Simulation summary

D019 Ti3In (space group P63/mmc), (20-21) surface by r2SCAN → WF 4.1 eV
TlHf2C MAX phase, spin-orbit: if heavy by Ziman's formula (on r2SCAN's electron-phonon coupling, with PBEsol's spin-orbit correction) → r2SCAN phonon-limited temperature coefficient of resistivity α at room temperature with any correction for spin-orbit coupling 0.384 % per K
tetragonal Al2Na2GeSb (space group P4mm) by vdW-DF3-opt2 → ΔEf -0.2 eV/atom
rhombohedral Si4BC4P (space group R3m) by r2SCAN+rVV10 → ΔEf -0.3 eV/atom
tetragonal AlMnSi (space group I4mm) by HSE06 with spin-orbit coupling where it matters, at 300 K → HSE06 density-of-states hole mass mdh 2.92 m_0
BaLa2MnTeS4 (space group I4/mcm), wavelength: 193 by HSE06 with independent particles → HSE06 absorption coefficient at 193 nm 118.98 per μm, independent-particle optical dielectric constant from the HSE06 band structure 6.38
spinel cadmium aluminate by HSE06 with spin-orbit coupling where it matters → effective mass of electrons 0.35 m_0
tetragonal Ta4ScC4 (space group I4/m) by PBEsol → ΔEf -0.8 eV/atom
Ti3O4 (space group Pnma) by r2SCAN+U → ΔEf -3.0 eV/atom
Na2ZnSn5 (space group I-42d) by r2SCAN → atomic volume 28 Å³ per atom
trigonal Ta2Al2Mg2O9 (space group P-3c1), temperature: 300 by r2SCAN → largest principal value of the r2SCAN BTE lattice thermal conductivity tensor at room temperature 8.20 W/m·K, direction-averaged phonon thermal conductivity of the isotopically pure crystal at room temperature from the Boltzmann transport equation with r2SCAN 6.72 W/m·K, 4-phonon to total scattering rate ratio for heat-carrying modes (phonon BTE, r2SCAN, 300 K) 2.6 %, phonon MFP at 50% of cumulative κL at room temperature from the Boltzmann transport equation with r2SCAN 56.9 nm, lattice contribution to the thermal conductivity along a at room temperature (Boltzmann transport, r2SCAN functional) 5.86 W/m·K, κph(300 K) parallel to b from the Peierls–Boltzmann equation at the r²SCAN level 5.86 W/m·K
monoclinic LuLi3At6 (space group C2) by r2SCAN+rVV10 → ΔEf -1.2 eV/atom
monoclinic W3B2 (space group C2/m) by r2SCAN → ρ 16.22 g cm⁻³, E_coh 7.47 eV/atom, density of states at the Fermi level 0.377 per eV per atom
tetragonal Al2BeSiN4 (space group I-42m), temperature: 300 by HSE06 → κL along c at room temperature (HSE06, phonon BTE) 126.84 W/m·K
Cs2BiTe2I (space group P-3m1), (01-11) surface by r2SCAN+rVV10 → surface energy 0.3 J/m²
trigonal In3O (space group P-3m1), spin-orbit: if heavy by r2SCAN with the coupling to phonons → Sommerfeld constant from r2SCAN with any spin-orbit coupling correction included 7.36 mJ/(mol K²)